Calculated properties

## CdMg4ZnO6 (space group P1)
MACE-MPA-0 (machine-learned potential) results
formation energy: -2.29 eV/atom

## ordered Cd₀.₅Hg₀.₅Se₀.₂₅Te₀.₇₅ (space group R3m)
r2SCAN+D3(BJ) results
remark: doubtful: it includes the strain energy of another functional's geometry
formation energy: -0.36 eV/atom

## niobium carbide (Nb₂C) (space group P-3m1)
PET-OMAD-S (machine-learned potential) results
formation energy: -0.54 eV/atom
measured: Nb2C (α, orthorhombic): formation enthalpy = -191.5 kJ/mol, or -0.6616 eV/atom

## L11 PtCu (space group R-3m)
MACE-MPA-0 (machine-learned potential) results
formation energy: -0.17 eV/atom

## intermetallic KAu₄Sn₂ (space group I4/mcm)
PBE results
formation energy: -0.25 eV/atom

## zirconium tin sulfide (ZrSn₂S₆) (space group C2/m)
MACE-MPA-0+D3(BJ) (machine-learned potential) results
formation energy: -0.88 eV/atom

## intermetallic Ag₂Cd (space group Immm)
PBE results
formation energy: -0.05 eV/atom

## ordered Cd₀.₅Hg₀.₅Se (space group P3m1)
PBE results
remark: doubtful: it includes the strain energy of another functional's geometry
formation energy: -0.45 eV/atom

## AlIn₂As₂Sb (space group Imm2)
WC results
remark: doubtful: it includes the strain energy of another functional's geometry
formation energy: -0.20 eV/atom

## scandium indium nitride (Sc₂InN₃) (space group C2/m)
PET-OMat-S (machine-learned potential) results
formation energy: -1.20 eV/atom

## ordered PdSi₀.₂₅Ge₀.₇₅ (space group Pm)
PBE results
remark: doubtful: it includes the strain energy of another functional's geometry
formation energy: -0.46 eV/atom

## ZnCsBAsPO₈ (space group P1)
LDA results
formation energy: -2.26 eV/atom

## intermetallic CaLaIn₂ (space group I4/mmm)
PET-OMat-S (machine-learned potential) results
formation energy: -0.52 eV/atom

## titanium tantalum carbide (TiTaC₂) (space group R-3m)
PBE results
remark: doubtful: it includes the strain energy of another functional's geometry
formation energy: -0.86 eV/atom

## ordered Sb₂Se₀.₅S₀.₅Te₂ (space group Pm)
PBE+D3(BJ) results
formation energy: -0.16 eV/atom

## ordered SnS₀.₅Se₁.₅ (space group P2₁/m)
rev-vdW-DF2 results
formation energy: -0.38 eV/atom